1. diamond cubic silicon (Fd-3m), germanium substitutional next to interstitial nitrogen (Ge(Si)–N(i)), charge 0, spin 1/2, about Cs symmetry, nucleus: Si with 1 N at 1.77 Å and 4 Si at 2.33 to 2.66 Å, 2.66 Å from the atom with the most spin: HSE06 net spin on the atom (in its Voronoi cell) 0.026 electrons, net s spin on the atom (in its PAW sphere) 0.002 electrons, net p spin on the atom (in its PAW sphere) -0.003 electrons, net d spin on the atom (in its PAW sphere) 0.007 electrons
2. 4H-silicon carbide, copper replacing silicon (CuSi), 4H polytype, charge -2, spin 1/2, on the hexagonal site of Si, about Cs symmetry, nucleus: Si with 4 C at 1.85 to 1.91 Å, 3.05 Å from the atom with the most spin, mean of 2 alike: r²SCAN on HSE06 geometries net spin on the atom (in its Voronoi cell) 0.013 electrons